First-principles data

AlB2-type TiB2 in P6/mmm, -2.25% uniaxial strain along [11-20] by WC -> density of states within about 0.2 eV of the Fermi level 0.134 states/eV per atom
Pd<sub>3</sub>S<sub>3</sub>Se<sub>2</sub>W in Cm by HSE06 (remark: doubtful: the average over energy may be far from the value at the Fermi level itself, and can even change the other way) -> density of states within about 0.2 eV of the Fermi level 0.261 states/eV per atom